An ordered monolayer of the carboxylic acid C11H5F17O2 (R-COOH → RCOO* + ½ H2, R = 1H,1H,2H,2H-perfluorodecyl) on clean Cu(110) (areal density 3.72 nm⁻², 2-molecule supercell) was studied in rev-vdW-DF2 (remark: this kind of calculation missed its lab check), where its monolayer thickness (top atom of the uncoated surface to top atom of the molecules, excluding H) equals 15.3 Å.
An ordered monolayer of the thiol C12H23F3S (R-SH → RS* + H*, R = 12,12,12-trifluorododecyl, H* on a surface anion) on bare (10-10) surface of AlN (areal density 3.24 nm⁻², 1-molecule supercell) was studied in rev-vdW-DF2 (remark: this kind of calculation missed its lab check), where its monolayer thickness (top atom of the uncoated surface to top atom of the molecules, excluding H) equals 12.5 Å.
Within rev-vdW-DF2, an ordered monolayer of the silanetriol C12H28O3Si (O-H* + R-Si(OH)3 → O-Si(OH)2R* + H2O, R = dodecyl) on Si(111), with one OH on each top Si atom (3.13 molecules per nm², 2 per cell) (remark: this kind of calculation missed its lab check; the silanes aren't cross-linked) is found to have a monolayer thickness (top atom of the uncoated surface to top atom of the molecules, excluding H) of 10.1 Å.
Within rev-vdW-DF2, an ordered monolayer of the thiol C12H26S (R-SH → RS* + ½ H2, R = dodecyl) on bare (110) surface of NiAl (areal density 3.46 nm⁻², 2-molecule supercell) (remark: this kind of calculation missed its lab check) is found to have a monolayer thickness (top atom of the uncoated surface to top atom of the molecules, excluding H) of 10.7 Å.
Within rev-vdW-DF2, an ordered monolayer of the thiol C18H38S (R-SH → RS* + H*, R = octadecyl, H* on a surface anion) on bare tetragonal SrTiO3(001), SrO-ended (areal density 4.95 nm⁻², 3-molecule supercell) (remark: this kind of calculation missed its lab check; protons moved, so the layer isn't quite the equation's product) is found to have a monolayer thickness (top atom of the uncoated surface to top atom of the molecules, excluding H) of 22.5 Å.
An ordered monolayer of the aminosilane C16H34F3NSi (O-H* + R-SiMe2(NMe2) → O-SiMe2R* + HNMe2, R = 12,12,12-trifluorododecyl) on surface-hydroxylated alpha-Al2O3(0001) with bridged OH groups at an areal density of 15.3 nm⁻² (areal density 3.41 nm⁻², 2-molecule supercell) was studied in rev-vdW-DF2 (remark: this kind of calculation missed its lab check), where its monolayer thickness (top atom of the uncoated surface to top atom of the molecules, excluding H) equals 13.8 Å.
An ordered monolayer of the phosphonic acid C11H23O3P (R-PO(OH)2 → RPO3H* + H*, R = undec-10-enyl, H* on a surface anion) on bare rutile SnO2(110) (3.11 molecules per nm², 2 per cell) was studied in rev-vdW-DF2 (remark: this kind of calculation missed its lab check; sensitive to the slab's thickness; a proton has passed between the heads, so the equation gives their average form), where its monolayer thickness (top atom of the uncoated surface to top atom of the molecules, excluding H) equals 9.7 Å.
Within rev-vdW-DF2, an ordered monolayer of the amine C12H27N (R-NH2 → RNH2*, R = dodecyl) on bare hexagonal La2O3(0001) (areal density 2.99 nm⁻², 2-molecule supercell) (remark: this kind of calculation missed its lab check) is found to have a monolayer thickness (top atom of the uncoated surface to top atom of the molecules, excluding H) of 9.8 Å.
Within rev-vdW-DF2, an ordered monolayer of the carboxylic acid C5H10O2 (R-COOH → RCOO* + H*, R = butyl, H* on a surface anion) on bare MgO(100) (3.25 molecules per nm², 2 per cell) (remark: this kind of calculation missed its lab check) is found to have a monolayer thickness (top atom of the uncoated surface to top atom of the molecules, excluding H) of 5.5 Å.
Within rev-vdW-DF2, an ordered monolayer of the thiol C12H10S (R-SH → RS* + ½ H2, R = biphenyl-4-yl) on clean Rh(111) (areal density 3.22 nm⁻², 1-molecule supercell) (remark: this kind of calculation missed its lab check) is found to have a monolayer thickness (top atom of the uncoated surface to top atom of the molecules, excluding H) of 7.9 Å.
An ordered monolayer of the amine C8H19N (R-NH2 → RNH2*, R = octyl) on clean Al(111) (areal density 4.15 nm⁻², 2-molecule supercell) was studied in rev-vdW-DF2 (remark: this kind of calculation missed its lab check), where its monolayer thickness (top atom of the uncoated surface to top atom of the molecules, excluding H) equals 10.0 Å.
Within rev-vdW-DF2, an ordered monolayer of the alcohol C18H38O (R-OH → RO* + ½ H2, R = octadecyl) on clean Ta(110) (areal density 5.21 nm⁻², 2-molecule supercell) (remark: this kind of calculation missed its lab check) is found to have a monolayer thickness (top atom of the uncoated surface to top atom of the molecules, excluding H) of 22.5 Å.